1. TaTiNb5Pd in #71, uniaxial strain ε = -2.4% along [100]: r²SCAN maximum distance from Pd to its first-shell neighbors 2.821 Å, strain averaged over the two transverse directions 1.018 %
2. La4NiPdN4 in #65, ε_biax = +1.2% in the (001) plane: r²SCAN maximum distance from Pd to its first-shell neighbors 2.102 Å, relative change in the (001) interplanar spacing -0.803 %
3. PdNiGe2 in P21/m, at 3 GPa: r²SCAN maximum distance from Pd to its first-shell neighbors 2.920 Å, relative volume change -1.980 %
4. Fe2PdAl2B2 in #65, ε_biax = -1.6% in the (001) plane: GGA-PBEsol maximum distance from Pd to its first-shell neighbors 2.856 Å, relative change in the (001) interplanar spacing 1.443 %
5. SrPdIn3Ga in #8, uniaxial strain ε = -1.5% along [010]: r²SCAN maximum distance from Pd to its first-shell neighbors 2.815 Å
6. MnFe11Pt2Pd2 in #38: GGA-PBEsol maximum distance from Pd to its first-shell neighbors 2.661 Å
7. HfTi2PdNi3P4 in Pm, -2% biaxial strain in the (001) plane: r²SCAN maximum distance from Pd to its first-shell neighbors 3.015 Å, relative change in the (001) interplanar spacing 1.556 %
8. PdPt4 in #12, uniaxial strain ε = -0.5% along [010]: r²SCAN maximum distance from Pd to its first-shell neighbors 2.797 Å, strain averaged over the two transverse directions 0.198 %
9. Pt5PdCo6 in #71, ε_biax = +2.4% in the (001) plane: GGA-PBEsol maximum distance from Pd to its first-shell neighbors 2.689 Å, relative change in the (001) interplanar spacing -2.592 %
10. PtPd3Ni2Si3 in #38, ε_biax = +1.5% in the (001) plane: r²SCAN maximum distance from Pd to its first-shell neighbors 2.925 Å, relative change in the (001) interplanar spacing -1.776 %